First-principles data

| Crystal | Symmetry | System | Method | Remark | Highest zone-center phonon frequency [cm⁻¹] |
|---|---|---|---|---|---|
| CuPt-ordered InGaSb2 | R3m | +1.5% biaxial strain in the (0001) plane, other dimensions held | DFT-r2SCAN | without LO-TO splitting | 202 |